formula  system  method  remark  ΔΔE_ads vs. clean surface (positive = weaker binding) [eV]
H adatom on the Mo(321) surface with an initial (CH₃)₃CN areal density of 3.0 nm⁻²  in-plane cell area 1.67 nm²  r2SCAN+rVV10//rev-vdW-DF2  the same calculation in rev-vdW-DF2 missed its lab check on clean surfaces; the layer has a lower arrangement that the search missed; the search may have missed a lower arrangement of the layer; the clean surface's cell may differ in width  -0.09
Rh(hfac)(CO)2 adsorbed on Rh(111) precovered with 10.2 Si per nm²  1.57 nm² cell, hfac: hexafluoroacetylacetonate  rev-vdW-DF2  this method missed its lab check on clean surfaces; the surface itself rearranges; it binds differently on the clean surface  0.40
HCHO adsorbed on Ru(0001) precovered with 1.3 dmpd per nm²  1.59 nm² cell, dmpd: 2,4-dimethylpentadienyl  rev-vdW-DF2  this method missed its lab check on clean surfaces; the clean surface's cell may differ in width  -0.09
NbBr₅ adsorbed on the Si-terminated (101̄2) face of NbSi₂ after preadsorption of 3.3 N(CH₃)₂ species per nm²  in-plane cell area 1.53 nm²  r2SCAN+rVV10//rev-vdW-DF2  the same calculation in rev-vdW-DF2 missed its lab check on clean surfaces; the layer rearranges into a higher form than its reference, and a lower one may exist; it may split as it lands; an adsorbed state may be short-lived; the search may have missed a lower arrangement of the layer  1.01